Simulation summary

- TiGeTe4 (space group Cmc21), sheet, 1 layer: SevenNet-0+D3(BJ) (machine-learned potential) energy of cleavage 0.49 J/m^2